r²SCAN run on intermetallic LaIrCo2 (C2/m, #12) finished: average Ir-site bond length (6 nearest neighbors) = 2.452 angstrom